DFT results

DD-PBE0 on r2SCAN geometries run on an extra Ir atom in amorphous GeO2, charge +1, mean over cells (remark: not checked against measurements; a learned potential made the glass; a lower path may be missing; a saddle is unconfirmed) finished: overall barrier to travel 10 Å from the most stable position = 3.00 eV
PBEsol on r2SCAN geometries run on amorphous Si₃N₄ with one added Au atom, q = +1, cell-to-cell mean (remark: not checked against measurements; a learned potential made the glass; the guest binds to a flaw of the glass in some cells; a lower path may be missing) finished: overall barrier to travel 10 Å from the most stable position = 3.51 eV